a-InGaZnO4 cooled at a rate of 270 × 10¹² K/s, O atom (neighbours Zn at 1.89 Å (which has 4 O), Zn at 1.95 Å (5 O), In at 2.02 Å (5 O); 3.09 Å from the defect) at an O vacancy (charge +2; the missing O was bonded to 1 In, 1 Ga and 2 Zn; nearest metals In at 2.4 Å, Zn at 2.4 Å, Ga at 2.6 Å, Zn at 3.0 Å and Zn at 3.2 Å) by r2SCAN (remark: such values missed their lab check; a learned potential made the glass) => ¹⁷O QCC (C_Q) 3.84 MHz, ηQ 0.66